Computed values

[transition-state theory on optB88-vdW//r²SCAN+rVV10] bare ruthenium(10-10), reaction RuO4 → RuO3* + O*, A = 0.92 nm², P = 10 Pa (remark: r2SCAN+rVV10 missed its lab check on sticking probabilities; a bond of the adsorbed molecule is much longer than in the gas; a higher saddle may lie on the way; its electronic state is in doubt; other bonds change too; r2SCAN+rVV10's magnetism here may be an artefact): Arrhenius Ea of the reaction from the adsorbed state at 250 °C = 0.54 eV, base-10 logarithm of the unimolecular rate constant from the adsorbed state in s⁻¹ at 250 °C = 8.0, base-10 logarithm of the per-site forward rate in s⁻¹ at 250 °C, assuming no reverse reaction = 4.3
[r²SCAN+rVV10] (101) face of α-cristobalite (SiO2) bearing 4.9 silicon–hydrogen bonds per square nanometer, reaction Si-H* + Ru(PhEt)(Et-chd) → Si-Ru(PhEt)(Et-chd·H)* (Ru(PhEt)(Et-chd) = (1-ethyl-1,4-cyclohexadiene)(ethylbenzene)ruthenium), surface cell area 1.63 nm² (remark: not checked against measurements): reaction energy from the separated reactants to the adsorbed products, with the surface annealed = -0.52 eV
[transition-state theory on rev-vdW-DF2//r²SCAN+rVV10] amorphous Al2O3 with 7.2 OH/nm², (cyclopentadienyl)indium adsorbed on a full inhibitor layer of aniline (bound by aniline + OH* → C6H6N* + H2O; 4.5 per nm²), less one molecule per cell,, A = 1.11 nm², P = 10 Pa (remark: not checked against measurements; one patch of a glass that a learned potential made; the slab has a lower form; with estimated vibrations): log10 θeq of the intact molecule at 250 °C, neglecting reactions = -9.2
[r²SCAN+rVV10] bare tungsten(110), reaction Ta(NtBu)(NMe2)3 → Ta(NtBu)(NMe2)2* + NMe2* (Ta(NtBu)(NMe2)3 = (tert-butylimido)tris(dimethylamido)tantalum) at a full inhibitor layer of butanethiol (bound by BuSH → C4H9S* + ½ H2; 6.1 per nm²), less one molecule per cell,, surface cell area 1.48 nm² (remark: not checked against measurements; from a constrained structure, not a true saddle; the reference layer relaxed to a lower form): transition-state energy referenced to the reactants at infinite separation = 5.46 eV, activation barrier from the adsorbed state = 6.20 eV, ΔE‡ shift of the TS level by the inhibitor (inhibited − uninhibited, best site on each) = 9.78 eV
[transition-state theory on rev-vdW-DF2//r²SCAN+rVV10] amorphous Ta2O5 with 4.7 OH/nm² after O-H* + Ru(cymene)(chd) → O-Ru(cymene)(chd·H)*, reaction Ru(cymene)(chd·H)* + H2 → RuH(cymene)(chd·H)* + H* (with that H on an atom that held the fragment), A = 1.27 nm², P = 10 Pa (remark: not checked against measurements; a lower path may exist; one patch of a glass that a learned potential made; the slab has a lower form; with estimated vibrations): base-10 logarithm of the unimolecular rate constant from the adsorbed state in s⁻¹ at 250 °C = 2.2
[transition-state theory on r²SCAN+rVV10] bare cubic-phase TaN(100) with a distortion, tricarbonyl(2,3-dimethylbutadiene)ruthenium adsorbed, A = 1.54 nm², P = 10 Pa (remark: not checked against measurements; a structure isn't fully relaxed; includes a rearrangement of the surface; its electronic state is in doubt; the adsorbed molecule has a nearly broken bond; the ideal slab's distortion is peculiar to this cell): log10 θeq of the intact molecule at 250 °C, neglecting reactions = 0.0
[rev-vdW-DF2//r²SCAN+rVV10] bare Cu(111), reaction Ru(tmm)(CO)3 → Ru(CO)3* + tmm* (Ru(tmm)(CO)3 = tricarbonyl(trimethylenemethane)ruthenium) at a full inhibitor layer of 1,3-diisopropylimidazol-2-ylidene (bound by IiPr → IiPr*; 1.3 per nm²), 1.48 nm² cell (remark: not checked against measurements): reaction energy from the separated reactants to the adsorbed products = 0.00 eV
[r²SCAN+rVV10] OH-terminated a-MoO3 (4.1 OH/nm²) as a model for molybdenum native oxide, HfCl4 adsorbed on a full inhibitor layer of bis(dimethylamino)dimethylsilane (bound by SiMe2(NMe2)2 + H* → SiC4H12N* + C2H7N; 2.0 per nm²), less one molecule per cell,, surface cell area 1.46 nm² (remark: not checked against measurements; one patch of a glass that a learned potential made): molecular adsorption energy (negative if bound) = -1.18 eV
[transition-state theory on optB88-vdW//r²SCAN+rVV10] amorphous HfO2 with 6.7 OH per nm², reaction C6H9* + H2O → BuCCH + OH* at a full inhibitor layer of 1-hexyne (bound by BuCCH + OH* → C6H9* + H2O; 5.0 per nm²), 1.19 nm² cell, gas at 10 Pa (remark: r2SCAN+rVV10 missed its lab check on layers' densities and losses; one patch of a glass that a learned potential made; other bonds change too; the loss may only thin the layer; the reference surface relaxed to a lower form): lg(r_net / s⁻¹) per site, competing pathways excluded, T = 150 °C = 3.5, lg(r_net / s⁻¹) per site, competing pathways excluded, T = 250 °C = 3.0, lg(r_net / s⁻¹) per site, competing pathways excluded, T = 350 °C = 2.7, lg(r_net / s⁻¹) per site, competing pathways excluded, T = 450 °C = 2.5
[r²SCAN+rVV10] TiN(111), with a full layer of O in the places of the next N, and H on one O in three, carrying the product of O-H* + Ru(dmbd)(CO)3 → O-Ru(CO)3(dmbd·H)*, reaction Ru(CO)3(dmbd·H)* + H2 → RuH(CO)3* + dmbd·H2, surface cell area 0.93 nm² (remark: the reference surface relaxed to a lower form): Bader charge of the reacting Ru atom at the transition state = 0.77 e, Bader charge of the reacting C atom at the transition state = -0.24 e
[transition-state theory on optB88-vdW//r²SCAN+rVV10 (no better than guessing on published processes)] bare Mo(110) versus α-cristobalite SiO2(101) with 4.9 single silanols per nm², initial uptake of Mo(CO)6 with no inhibitor, precursor pressure of 10 Pa (remark: r2SCAN+rVV10 missed its lab check on sticking probabilities; first steps on ideal surfaces, not a film's selectivity; this approach missed its lab check on selectivity; uptake on Mo(110) may be too high): log10 uptake-rate ratio, Mo(110) vs. silanol-terminated cristobalite, at 150 °C = 12.2, log10 uptake-rate ratio, Mo(110) vs. silanol-terminated cristobalite, at 250 °C = 10.6, log10 uptake-rate ratio, Mo(110) vs. silanol-terminated cristobalite, at 350 °C = 9.5
[rev-vdW-DF2//r²SCAN+rVV10] H-passivated Si(110) with a single H bonded to every outermost Si atom, reaction GeCl4 → GeCl3* + Cl* (opening one of the surface's Si-Si bonds), surface cell area 1.25 nm² (remark: r2SCAN+rVV10 missed its lab check on barriers; a lower path may exist; a structure isn't fully relaxed): activation barrier from the adsorbed state = 2.64 eV, transition-state energy referenced to the reactants at infinite separation = 2.33 eV
[transition-state theory on r²SCAN+rVV10] model Ru native oxide: disordered RuO2 overlayer on Ru(0001), 3.8 OH per nm², reaction HfCp2Cl2 → Hf(C5H5)2Cl* + Cl* (HfCp2Cl2 = dichlorobis(cyclopentadienyl)hafnium), A = 1.57 nm², P = 10 Pa (remark: this method missed its lab check on sticking probabilities; includes a rearrangement of the surface; no saddle was found; one patch of a glass that a learned potential made; the product can fall back, so it assumes a further step that takes 1 s): lg(r_net / s⁻¹) per site, competing pathways excluded, T = 150 °C = 3.4, lg(r_net / s⁻¹) per site, competing pathways excluded, T = 250 °C = 0.0, lg(r_net / s⁻¹) per site, competing pathways excluded, T = 350 °C = -2.4, lg(r_net / s⁻¹) per site, competing pathways excluded, T = 450 °C = -4.0
[optB88-vdW//r²SCAN+rVV10] a-WO3 with 4.1 OH/nm² (W native oxide model), reaction O-[C5H13O2Si]* + HfCl4 → O-HfCl3* + [C5H13O2Si]Cl at a full inhibitor layer of trimethoxy(propyl)silane (bound by Si(nPr)(OMe)3 + H* → SiC5H13O2* + CH4O; 2.0 per nm²), surface cell area 1.46 nm² (remark: not checked against measurements; from a constrained structure, not a true saddle; one patch of a glass that a learned potential made): transition-state energy referenced to the reactants at infinite separation = 1.52 eV, activation barrier from the adsorbed state = 2.54 eV
[transition-state theory on optB88-vdW//r²SCAN+rVV10] bare molybdenum(110), reaction WCl5 → WCl4* + Cl*, A = 1.12 nm², P = 10 Pa (remark: r2SCAN+rVV10 missed its lab check on sticking probabilities; a lower path may exist; a structure isn't fully relaxed; with estimated vibrations): base-10 logarithm of the unimolecular rate constant from the adsorbed state in s⁻¹ at 250 °C = 11.4
[transition-state theory on optB88-vdW//r²SCAN+rVV10] β-Si3N4(0001) with 6.0 OH and 6.0 NH per nm², carrying the product of O-H* + Ru(EtCp)(NC4H4) → O-Ru(EtCp)* + pyrrole, H2 adsorbed, surface cell area 1.50 nm² (remark: not checked against measurements; the slab has a lower form): Arrhenius desorption activation energy of the intact molecule at 250 °C = 0.42 eV, 150 °C rate constant for desorption as the intact molecule, as log10(k/s⁻¹) = 10.3, 250 °C rate constant for desorption as the intact molecule, as log10(k/s⁻¹) = 11.2, 350 °C rate constant for desorption as the intact molecule, as log10(k/s⁻¹) = 11.9, 450 °C rate constant for desorption as the intact molecule, as log10(k/s⁻¹) = 12.3
[HSE06-D3(BJ)//r²SCAN+rVV10] H-passivated Ge(100)-2×1 with each dimer atom bonded to one H, reaction Ge-H* + MoCl5 → Ge-Cl* + MoHCl4, surface cell area 1.28 nm² (remark: not checked against measurements; its electronic state is in doubt): reaction energy from the separated reactants to the adsorbed products = -1.23 eV, E_des of the gaseous product = 1.00 eV
[transition-state theory on optB88-vdW//r²SCAN+rVV10] Cu2O(100) bearing 5.6 bridging OH per nm², as a model of copper's native oxide, with the product of MoF6 reacting at O-H* to give O-MoF5* and HF, H2 adsorbed, A = 1.43 nm², P = 10 Pa (remark: not checked against measurements; the precursor's own reaction is doubtful): log10 θeq of the intact molecule at 250 °C, neglecting reactions = -7.5
[optB88-vdW//r²SCAN+rVV10] bare platinum(111), H2O adsorbed on a full inhibitor layer of trimethoxy(propyl)silane (bound by Si(nPr)(OMe)3 → SiC6H15O3* + ½ H2; 1.8 per nm²), surface cell area 1.67 nm² (remark: r2SCAN+rVV10 missed its lab check on layers' densities and losses): molecular adsorption energy (negative if bound) = -0.53 eV
[transition-state theory on r²SCAN+rVV10 (no better than guessing on published processes)] bare Cu(111) versus dried amorphous SiO2, with strained, exposed Si and 1.4 free OH per nm², initial uptake of HfCl4 with no inhibitor, precursor pressure of 10 Pa (remark: this method missed its lab check on sticking probabilities; first steps on ideal surfaces, not a film's selectivity; one patch of a glass that a learned potential made; the limits are for a further step that takes 1 s or no time; the slab has a lower form; this approach missed its lab check on selectivity; uptake on dried SiO2 may be too high): lower limit of log10 of the uptake rate on Cu(111) over that on dried SiO2 (150 °C) = -3.0, lower limit of log10 of the uptake rate on Cu(111) over that on dried SiO2 (250 °C) = -5.5, lower limit of log10 of the uptake rate on Cu(111) over that on dried SiO2 (350 °C) = -7.2, upper limit of log10 of the uptake rate on Cu(111) over that on dried SiO2 (150 °C) = 0.0, upper limit of log10 of the uptake rate on Cu(111) over that on dried SiO2 (250 °C) = 0.0, upper limit of log10 of the uptake rate on Cu(111) over that on dried SiO2 (350 °C) = 0.0